Computed values

According to r²SCAN+rVV10, a surface Hf atom (bonded to 5 O, and to 2 F of the adsorbate; 1.1 Å below the adsorbate-free surface's top heavy atom) beside reacted NF3 (split into N (on O) and 3 × F (on Hf)) on bare monoclinic HfO2(001) (coverage 0.95 per nm²) (remark: the surface is metastable, as it has a lower form; other products may be lower) has a shortest Hf–O bond length of 2.00 angstrom, a length of the longest hafnium–oxygen bond of 2.28 angstrom, a minimum substrate–adsorbate bond length d(Hf–F) of 2.09 angstrom and a max. Hf-F bond length (substrate-adsorbate) of 2.19 angstrom.
According to r²SCAN+rVV10, the band of the O-H stretch of hydrogen-bonded OH bonded to Si (one mode per cell) at the reacting site after the step O-HfCl3* + H2S → O-HfCl2(SH)* + HCl (earlier: HfCl4 binds at O-H and loses Cl as HCl) on SiO2(101) (α-cristobalite, 4.9 single silanols/nm²) (1.6 nm² cell) (remark: not checked against measurements; the product may have lower forms) has an infrared intensity per cell for polarization perpendicular to the surface of 220 km/mol.